Calculated properties

Calculations on NiAs-type MoN (uniaxial strain ∥ [1-100]: +1.5%, transverse dimensions constant) with GGA-PBEsol yield a near-Fermi-level density of states (DOS, window half-width ≈ 0.2 eV) of 0.473 states/eV per atom, a mean carrier speed at the Fermi energy of 6.856 10⁵ m/s, a ΔE vs. the undeformed cell of 3.822 meV per atom and a σ (uniaxial, tension positive) of 8.732 GPa. With r²SCAN+D3(BJ), we obtain for orthorhombic Sb2Se3 (under biaxial strain of +1% in the (100) plane) a mh* (harmonic average over directions) of 0.569 mₑ, a ΔE vs. the undeformed cell of 1.151 meV per atom and an average in-plane normal stress (+ tensile, − compressive) of 0.690 GPa. With GGA-PBE, we obtain for TiVAl2 in P4/mmm an atomic volume of 15.2 Å³/atom. With rigid-ion Morse (force field), we obtain for SrAl2ZrO6 in R32 an atomic volume of 10.4 Å³/atom.